DFT results

| Formula | Case | Method | Remark | Result |
|---|---|---|---|---|
| bare amorphous InGaZnO4 | surface Zn atom (bonded to 3 O, and to O of the adsorbate; 1.6 Å below the adsorbate-free surface's top heavy atom) beside intact adsorbed CoCp(CO)2, coverage 0.86 per nm² | HSE06 ΔSCF on r2SCAN+rVV10 geometries | its lab check passed, but had no case like this; one small patch, and a learned potential made the glass; a bond of the surface opens | Zn 2p3/2 CLS relative to the substrate component 0.22 eV |
| bare w-ZnO(10-10) | surface Zn atom (bonded to 2 O, and to 2 Cl of the adsorbate; 1.4 Å above the adsorbate-free surface's top heavy atom) beside the adsorbed product of the step HfCl3* → HfCl2* + Cl* (earlier: HfCl4 dissociates at its bond to Cl), adsorption density 0.75 nm⁻² | r2SCAN ΔSCF on r2SCAN+rVV10 geometries | its lab check passed, but had no case like this; the product may have lower forms | Zn 2p3/2 CLS relative to the substrate component 1.41 eV; ΔBE_initial(Zn 2p3/2) vs. substrate peak 1.25 eV; final-state component of the Zn 2p3/2 CLS (referenced to the substrate line) 0.16 eV |